{"formula": "InAl7N8", "sg": "Cm, #8", "case": "Mg substitutional on Al (Mg_Al), ordered alloy, Wyckoff position 2a, coordinated by 4 N at an average distance of 1.91 Å", "xc": "DD-RSH-CAM", "remark": "a further charge may be stable; this method missed its lab check", "highest stable charge state [e]": 0.00, "lowest value of q among the stable charge states [e]": -1}
{"formula": "HCl-mediated splitting of the Hf–O bond in the HfF3-OSi(OH)3 cluster model of hafnium silicate in aqueous media", "case": "3 extra explicit H2O, [etchant] = 1 M (pre-associated), not the lowest path found, metal first coordinates the incoming group", "xc": "LC-ωPBE-D3(BJ)/SMD//B3LYP-D4", "remark": "this method missed its lab check; the metal has fewer neighbors than in many solids, so may react far more easily than its film; the metal may hold too few waters; ωB97M-V's barriers on metals are below measured ones; forms with a further bridge, which can be much lower, were left out", "activation free energy at 25 °C (largest rise from the reactants or any earlier minimum) [kJ mol⁻¹]": 41.1}
{"formula": "tantalum phosphide (TaP)", "sg": "I41md, #109", "case": "substrate-free layer, 1.14 nm thick, parallel to the (001) plane, thickness: 8 atomic layers, surfaces: nonequivalent, top termination: Ta", "xc": "PBEsol on rescaled r2SCAN geometries", "remark": "functionals differ widely on its moments", "N(EF) [states/(eV atom)]": 0.624}
{"formula": "the gas-phase dissociative ionization e⁻ + Fe(CO)2 → Fe(CO)⁺ + CO + 2 e⁻", "xc": "CCSD(T)//ωB97X-D3(BJ)", "remark": "not checked against measurements; a large triples correction; spin-contaminated", "reaction threshold energy from thermochemistry at 0 K [eV]": 8.35}
{"formula": "beta-silicon nitride", "case": "Pb substitutional on Si (Pb_Si), most stable geometry for each charge state", "xc": "DD-r2SCAN", "remark": "not checked against measurements", "defect relaxation volume for q = 0 [Å3]": 14.4, "slope of the defect formation energy versus biaxial strain in the (001) plane (tensile positive) for charge state 0 [meV/%]": -360, "strain derivative of the defect formation energy for uniaxial stress along [100] (tensile strain positive), charge state 0, minimum over defect orientations [meV/%]": -128, "dE_f/dε for uniaxial stress ∥ [100] (ε > 0 in tension, q = 0, max. over orientations) [meV/%]": -75}
{"formula": "the transition state of the gas-phase silylation HfCl4 + SiH2Cl2 → Hf(SiHCl2)Cl3 + HCl", "case": "singlet path", "xc": "ωB97X-D3(BJ)", "magnitude of the imaginary wavenumber [cm^-1]": 380, "internuclear distance R(Hf–Cl) of the additional bond between the two reactant fragments [Å]": 2.72, "Hf–Cl Mayer BO (additional inter-reactant bond)": 0.37, "Hirshfeld charge of the first reactant fragment [e]": -0.07}
{"formula": "dissociative electron ionisation of an isolated InCl(NH2)2 molecule into In(NH2)2⁺, atomic chlorine and 2 outgoing electrons", "xc": "ωB97M-V//ωB97X-D3(BJ)", "remark": "not checked against measurements", "reaction threshold energy from thermochemistry at 0 K [eV]": 10.72}
{"formula": "alpha-quartz silica", "sg": "P3221, #154", "case": "N–F complex (N_O–F_i), charge -1, C1 symmetry, atom: the defect's F, with 1 Si as neighbours", "xc": "DFT (r2SCAN)", "largest eigenvalue of the on-site force-constant matrix (all other atoms held fixed) [eV/Å²]": 19.7, "on-site force constant along the intermediate principal axis (all other atoms fixed) [eV/Å²]": 7.63, "smallest eigenvalue of the on-site force-constant matrix with all other atoms held fixed [eV/Å²]": 4.39}